PBEsol gives GaAl2N3 in I-4m2 (remark: without LO-TO splitting) a maximum zone-center phonon frequency (no LO-TO splitting) of 765 cm^-1.